BAl3N4 [Cm] | DFT-r2SCAN | average electron effective mass 0.44 m_0
Tl2ZnTiS4 [C2/m] | DFT-PBE (remark: doubtful) | average electron effective mass 0.59 m_0
Y2AlBN4 [Cm], at 5 GPa | DFT-r2SCAN | average electron effective mass 0.41 m_0
alpha-LiBO2, -1.5% [001] uniaxial strain | revTPSS | average electron effective mass 0.60 m_0
CuPt-type InGaP2, +1.5% equibiaxial strain in (0001) | mBJ | average electron effective mass 0.14 m_0; vs experiment: InGaP2 (partially ordered, R3m): electron mass = 0.08 m_e (film, from linear shift of interface free-electron to acceptor line in GaAs/InGaP2 heterostructure, magneto-photoluminescence)
Y2TaNO8 [Cm] | DFT-PBE | average electron effective mass 1.72 m_0
YAl2N3 [Cmc21] | DFT-PBE | average electron effective mass 0.61 m_0
CdZnTe2 [P3m1], +1.5% biaxial strain in the (0001) plane | mBJ | average electron effective mass 0.16 m_0
anatase TiO2 [I41/amd], +1.6% equibiaxial strain in (100) | mBJ | average electron effective mass 0.88 m_0; vs experiment: unstrained TiO2 (anatase, I41/amd): electron mass = 1 m_e (approximate)
HfSiC2 [R3m] | DFT-PBEsol (remark: doubtful) | average electron effective mass 0.47 m_0
S [P3221], at 3 GPa | revPBE+D3 | average electron effective mass 0.89 m_0
GaAl2B2N5 [Cm], +2% [001] uniaxial strain | DFT (LDA) | average electron effective mass 0.41 m_0
SrCaTiSnO6 [Pmmm] | PW91 (remark: doubtful) | average electron effective mass 1.88 m_0
wurtzite AlP | r2SCAN+D4 | average electron effective mass 0.32 m_0
MgCdSn2O6 [R3] | MS2 | average electron effective mass 0.22 m_0
Ba2TeO5 [C2/c] | DFT-PBE | average electron effective mass 0.53 m_0